DFT results

At the DFT-PBEsol level, ordered Sn1.5Ge1.5N4 in R3 shows an average volume per atom of 13.2 A^3/atom.